Calculated properties

La on Hf's site in a stack of monoclinic HfO2(010) between TiN(001) electrodes with 3.7 more O per nm² (8.4 Å from the electrode's outer plane at interface 1, in the monoclinic HfO2, at a site bonded to 7 O, 9.4×10¹³ per cm²) was studied in DFT (r2SCAN) (remark: one site in one model), where its stable charge state for EF at the electrode Fermi level equals -1 e, its Bader electron transfer from the defect to the electrode equals -0.40, its QTAIM atomic charge of La equals 2.14 e and its d(La–O), shortest bond of the La atom equals 2.240 Å.

Within LAK with a full core hole on r2SCAN geometries, an O atom (neighbours In at 2.07 Å (which has 5 O), In at 2.12 Å (5 O), In at 2.16 Å (5 O)) in a-InZnO (In:Zn = 2:1) (non-defective cell, melt-quench realization 7, spectrum broadened by 1 eV, photon energies calibrated using the experimental ZnO peak) (remark: such values missed their lab check; a learned potential made the glass) is found to have an O K-edge NEXAFS peak position (5th of 5) of 545.9 eV.

Within r2SCAN+rVV10, the reaction O-H* + MgCp2 → O-Mg(C5H5)* + CpH (first ligand exchange) on Ge(100)-(2×1), with one OH and one H on each dimer, and every OH on the same side of the row (1.28 nm² cell) is found to have a d(H–C) at the TS (bond formed) of 1.32 Å, a d(Mg–O) at the TS (bond formed) of 2.00 Å, a R(O-H) in the transition-state geometry, bond broken of 1.31 Å, a length of the shortest of 5 scissile Mg–C bonds in the TS geometry of 2.66 Å, a length of the longest of 5 scissile Mg–C bonds in the TS geometry of 3.57 Å and a lower bound on ν_imag at the transition state of 972 cm-1.

the transition state in the aqueous oxidation of the Si-Si bond of SiH3-SiH3 (a cluster model of silicon) by H2O2 (no further explicit waters, etchant at 1 mol/L, one-step oxidation; at this point: 2 Si-O bonds form, Si-Si breaks and O-O breaks) was studied in B3LYP-D4/C-PCM, where its distance between the central Si and the leaving Si equals 2.370 Å, its modulus of the imaginary frequency ωi equals 175 cm-1, its silicon–oxygen separation along the forming bond equals 2.112 Å and its attack angle relative to the bond to the leaving group equals 78 °.